At the r2SCAN ΔSCF on r2SCAN+rVV10 geometries level, a surface Mo atom (bonded to O and 10 Mo, and to O of the adsorbate; 1.0 Å below the adsorbate-free surface's top heavy atom) beside intact adsorbed benzaldehyde on O-covered Mo(110) (0.50 ML, threefold sites, 2×1) (adsorbed at an areal density of 0.89/nm²) (remark: its lab check passed, but had no case like this) shows a Mo 3d5/2 core-level binding energy relative to EF (calibrated against one experimental peak) of 228.28 eV, a XPS chemical shift of Mo 3d5/2 from the substrate component of 0.38 eV, an initial-state component of the Mo 3d5/2 binding energy shift with respect to the substrate line of 0.47 eV and a final-state (screening) contribution to the Mo 3d5/2 binding energy shift from the substrate line of -0.09 eV.